Calculated properties

r2SCAN, of the electrons alone, at long wavelengths gives MgO12Re2Sr4 (space group R-3m) a refractive index of 2.130 and a birefringence of 0.010.
r2SCAN, of the electrons alone, at long wavelengths predicts that Li2Pb2Te3 (space group P-3m1) has a refractive index of 3.395 and a birefringence of 0.280.
PBEsol, of the electrons alone, at long wavelengths predicts that BiO8SmV2 (space group I-4m2) has a refractive index of 2.241 and a birefringence of 0.295.
HSE06, of the electrons alone, at long wavelengths gives rutile (O2Ti) a refractive index of 2.453 and a birefringence of 0.215. As measured, O2Ti (P42/mnm) has a refractive index of 2.6 (rutile, single crystal, at 1000 nm) and a size of the birefringence of 0.275 (rutile, at 589 nm).
r2SCAN, of the electrons alone, at long wavelengths gives AcNbO4 (space group I41/a) a refractive index of 2.005 and a birefringence of 0.039.
r2SCAN, of the electrons alone, at long wavelengths gives MoSeTe (space group Pnma) a refractive index of 3.619 and a birefringence of 1.621.
r2SCAN, of the electrons alone, at long wavelengths predicts that F6Li2Zr (space group P42/mnm) has a refractive index of 1.484 and a birefringence of 0.025.
r2SCAN, of the electrons alone, at long wavelengths gives AgLiSb2Sr2 (space group Pmmn) a refractive index of 3.190 and a birefringence of 0.213.
r2SCAN, of the electrons alone, at long wavelengths gives O6SnSr4 (space group R-3c) a refractive index of 1.905 and a birefringence of 0.038.
r2SCAN, of the electrons alone, at long wavelengths predicts that AlKO4Si (space group P31c) has a refractive index of 1.536 and a birefringence of 0.003. Measurements on AlKO4Si (kaliophilite) find a refractive index of 1.532 (at 589 nm, single tabulated index) and a size of the birefringence of 0.005 (single crystal, at 589 nm).
r2SCAN, of the electrons alone, at long wavelengths gives Ca3P2 (space group P-3m1) a refractive index of 2.540 and a birefringence of 0.074.
r2SCAN, of the electrons alone gives BaNbO2N (space group Pmc21) a refractive index of 2.413 and a birefringence of 0.133.
r2SCAN, of the electrons alone, at long wavelengths predicts that Br2OTh (space group P63/mmc) has a refractive index of 1.985 and a birefringence of 0.237.
r2SCAN, of the electrons alone, at long wavelengths gives HfNiSe2 (space group P3m1) a refractive index of 2.996 and a birefringence of 1.026.
r2SCAN, of the electrons alone, at long wavelengths predicts that Al2Cu2SSe3 (space group C2) has a refractive index of 2.591 and a birefringence of 0.036.
r2SCAN, of the electrons alone, at long wavelengths predicts that Ba3O6Sc2 (space group I4/mmm) has a refractive index of 1.997 and a birefringence of 0.012.